Crystal	Symmetry	Method	Volumetric mass density [g cm⁻³]	Energy relative to competing phases [meV atom⁻¹]	Cohesion energy [eV atom⁻¹]
NiBa₂Cl₆	Fm3̄m, #225	DFT (PBE)	4.00	70	3.81